Simulation summary

1. ScSb3Se4Te2 (Cm), two-dimensional (2D) nanosheet, 1 layer thick: r2SCAN+D3(BJ) cleavage energy E_cl 0.36 J/m²
2. Ti4SnC2Se(11-20) surface (P-6m2), t_film = 8.0 Å: r2SCAN+rVV10 E_surf 2.27 J/m²